Computed values

compound  space group  case  functional  paramagnet's largest lasting local moment along one axis by DMFT [μB]  largest instantaneous local moment along one axis by DMFT [μB]
Cu5O2(AsO4)2  P-1  double counting: following, kelvin: 600  r2SCAN+DMFT at 600 K, paramagnetic  0.88  0.94